Simulation summary

## Li2CaSiO4 (space group I-42m)
r²SCAN results
computed Eg: 6.22 eV